Calculated properties

the Σ77 (8-23)[11-2] symmetric tilt grain boundary in diamond-cubic Si | HSE06 (remark: from thin grains and few k-points, so it can be tenths of an eV off) | calculated Eg: 1.58 eV | highest occupied level vs. bulk VBM: -0.13 eV | lowest unoccupied level relative to the bulk conduction band minimum: 0.31 eV
AlN (aluminum nitride) (space group P6₃mc), wurtzite structure, under a constant hydrostatic pressure of 8 GPa, in shear on (0001) along [1-100], other stresses relaxed, stress and strain counted from the hydrostatic state | HSE06 on r2SCAN geometries (remark: on a coarse k-mesh that may miss the band edges) | band gap at the r2SCAN maximum stress: 4.72 eV
Σ19 (532)[-111] symmetric tilt grain boundary in rock-salt MgO | HSE06 (remark: from thin grains and few k-points, so it can be tenths of an eV off) | calculated Eg: 4.77 eV | highest occupied level vs. bulk VBM: 0.29 eV | lowest unoccupied level relative to the bulk conduction band minimum: -1.46 eV
GaN (gallium nitride) (space group P6₃mc), wurtzite structure, in uniaxial strain normal to (10-10), lateral lattice held | r2SCAN (remark: on a coarse k-mesh that may miss the band edges) | band gap at the r2SCAN maximum stress: 0.84 eV
Al2O3 (space group R-3c), corundum-type structure, in shear on (01-12) along [01-1-1], other stresses relaxed | HSE06 on r2SCAN geometries (remark: on a coarse k-mesh that may miss the band edges) | band gap at the r2SCAN maximum stress: 5.76 eV
free-standing monolayer MoS2 (2H) under 2% biaxial tension | HSE06 | calculated energy band gap: 1.75 eV
Si₃N₄ (space group P6₃/m), β-Si3N4-type structure, in tension along [0001], other stresses relaxed | HSE06 on r2SCAN geometries (remark: on a coarse k-mesh that may miss the band edges) | band gap at the r2SCAN maximum stress: 2.61 eV
Ge (space group Fd-3m), under a constant hydrostatic pressure of 4 GPa, in tension along [111], other stresses relaxed, stress and strain counted from the hydrostatic state | r2SCAN (remark: on a coarse k-mesh that may miss the band edges) | band gap at the r2SCAN maximum stress: 0.00 eV
GaAs (space group F-43m), ordered alloy with Be on 1 of 8 Ga sites, neutral Ga7BeAs8 cell of symmetry F-43m, in tension along [111], other stresses relaxed | r2SCAN (remark: on a k-mesh that may miss the band edges) | calculated HOMO–LUMO gap under 0% tensile strain (zero if the dopant introduces carriers): 0.00 eV | calculated HOMO–LUMO gap under 1% tensile strain (zero if the dopant introduces carriers): 0.00 eV | calculated HOMO–LUMO gap under 2.5% tensile strain (zero if the dopant introduces carriers): 0.00 eV | calculated HOMO–LUMO gap under 5% tensile strain (zero if the dopant introduces carriers): 0.00 eV | calculated HOMO–LUMO gap under 7.5% tensile strain (zero if the dopant introduces carriers): 0.00 eV | calculated HOMO–LUMO gap under 10% tensile strain (zero if the dopant introduces carriers): 0.00 eV
C (space group Fd-3m), in shear on (001) along [100], other stresses relaxed | r2SCAN (remark: on a k-mesh that may miss the band edges) | calculated band gap at 0% shear strain: 4.36 eV | calculated band gap at 1.4% shear strain: 4.33 eV | calculated band gap at 3.5% shear strain: 4.16 eV | calculated band gap at 7% shear strain: 3.51 eV | calculated band gap at 10.5% shear strain: 2.78 eV | calculated band gap at 14% shear strain: 2.08 eV
CoSi (cobalt silicide) (space group P2₁3), free-standing 0.42 nm diameter [110] nanowire, 8 atoms per repeat, as Co4Si4 | RPBE on rescaled r2SCAN geometries (remark: partly reconstructed from the ideal cut; another spin state competes) | calculated band gap energy Eg: 0.13 eV
CaF₂ (calcium fluoride) (space group Fm-3m), fluorite-type structure, in tension along [100], other stresses relaxed | r2SCAN (remark: past the first instability in r2SCAN; on a coarse k-mesh that may miss the band edges) | band gap at the r2SCAN maximum stress: 2.85 eV
InP (indium phosphide) (space group F-43m), in uniaxial strain normal to (110), lateral lattice held | HSE06 on r2SCAN geometries (remark: on a coarse k-mesh that may miss the band edges) | band gap at the r2SCAN maximum stress: 0.48 eV
m-HfO₂ (012) twin boundary | HSE06 (remark: from thin grains and few k-points, so it can be tenths of an eV off; a lower structure may exist; may depend on the cell's size; the boundary is a wide layer) | calculated Eg: 5.75 eV | highest occupied level vs. bulk VBM: -0.15 eV | lowest unoccupied level relative to the bulk conduction band minimum: -0.12 eV
free-standing monolayer h-BN | dielectric-dependent range-separated hybrid r2SCAN (remark: the conduction band edge is a weakly bound state) | calculated energy band gap: 7.72 eV
PtSi (space group Pnma), free-standing 0.62 nm diameter [001] nanowire, 12 atoms per repeat, as Pt6Si6 | r2SCAN (remark: partly reconstructed from the ideal cut) | calculated band gap energy Eg: 0.14 eV [lab value: undoped PtSi (B31, Pnma): band gap 0 eV (a metal, no gap)]